First-principles data

vdW-DF run on Ag2V3S6Te (#189), under uniaxial strain of +2.4% in the [1-100] direction finished: near-Fermi-level density of states (DOS, window half-width ≈ 0.4 eV) = 0.478 states/eV per atom
MACE-MPA-0 (machine-learned potential) run on Ba2SbTaO6 (Fm-3m) finished: formation energy per atom = -2.7 eV per atom
DFT-PBEsol run on KLaHf2O6 (#38), at 4 GPa finished: mean atomic volume = 13 Å³ per atom
WC run on Ca2TiVO6 (#123) (remark: doubtful) finished: DOS at E_F = 0.266 states/eV per atom, highest spin moment of any atom = 0.471 μB